Computed values

With HSE06, we obtain for BeInAlSeS3 [P1] an excess enthalpy over a mechanical mixture of I4̄ BeInAlSe₄ and I4̄ BeInAlS₄ of 3.736 meV atom⁻¹.